Formula & System & Theory & Remark & Result \\
\hline
Q³ α-cristobalite SiO$_{2}$(101) surface (4.9 SiOH nm⁻²) & band of the symmetric N-H stretch of NH2 bonded to Mo (one mode per cell) at the reacting site after the step O-MoCl4* + NH3 → O-MoCl3(NH2)* + HCl (earlier: MoCl5 binds at O-H and loses Cl as HCl), cell area 1.6 nm² & DFT-PBEsol & the product may have lower forms & mean length of the stretching bonds 1.026 Å \\
clean Si(001)-2×1 & band of the Si-Si stretch of Si bonded to three Cl and Si (mixed with the symmetric Si-Cl stretch of Cl bonded to Si; one mode per cell) at the reacting site after the step SiHCl3(g) → SiCl3* + H* (at the two atoms of one dimer (bare Si and bare Si)), 2.4 nm² cell & r2SCAN+rVV10 & the product may have lower forms & mean length of the stretching bonds 2.335 Å; Cartesian force constant between the bond's two atoms (along the bond) 9.4 eV/Å²; share of the named motion in the band 42 % \\